Calculated properties

* ScAlN2 (010) [wurtzite (10-10)] deposited on Ag2SeO4 (011): r2SCAN+rVV10 with HSE06 band edges valence offset (film less substrate) 1.03 eV, conduction offset (film less substrate) 3.20 eV
* Cc Cu2GeS3(010) on F-43m SiC(110): r2SCAN+rVV10 with HSE06 band edges valence offset (film less substrate) 1.21 eV, conduction offset (film less substrate) 0.212 eV
* Fm-3m SrTe(100) on P63/mmc MoTe2(0001): r2SCAN+rVV10 with HSE06 band edges valence offset (film less substrate) 0.366 eV, conduction offset (film less substrate) 1.36 eV
* Li3TaO4 (001) deposited on InP (110), fit 2: r2SCAN+rVV10 with HSE06 band edges valence offset (film less substrate) -2.43 eV, conduction offset (film less substrate) 2.34 eV
* BaMg2P2 (0001) deposited on hexagonal MoS2 (0001), fit 2: r2SCAN+rVV10 with HSE06 band edges valence offset (film less substrate) 0.874 eV, conduction offset (film less substrate) 1.18 eV
* SrS (100) deposited on Ag3AsS3 (11-20): r2SCAN+rVV10 with HSE06 band edges valence offset (film less substrate) -1.33 eV, conduction offset (film less substrate) 0.313 eV
* TiS2 (0001) deposited on WSe2 (0001): r2SCAN+rVV10 with HSE06 band edges valence offset (film less substrate) -0.0306 eV, conduction offset (film less substrate) -0.832 eV
* La2Si2O7 (011) deposited on MgS (100): r2SCAN+rVV10 with HSE06 band edges valence offset (film less substrate) -1.12 eV, conduction offset (film less substrate) 2.00 eV